We ran HSE06 hybrid DFT on the Se–O complex (Se_As–O_As) in gallium monoarsenide (charge +1, spin 1/2, about Cs symmetry, nucleus: As with 4 Ga at 2.43 to 2.46 Å, 6.32 Å from the atom with the most spin) (remark: this charge is never the stable one; the isotropic part lacks core polarization; in a test radical the isotropic part was over 25% off the all-electron value) and found that its ⁷⁵As isotropic hyperfine coupling constant a_iso is 17.4 MHz and its axial hyperfine interaction parameter b for ⁷⁵As (where A∥ = a + 2b) is 4.63 MHz.